Calculated properties

ordered Hf0.5Zr0.5S2 (space group Cm) by rev-vdW-DF2 → energy relative to the composition-weighted average of ZrS2 and HfS2 in their P63mc forms 0.781 meV per atom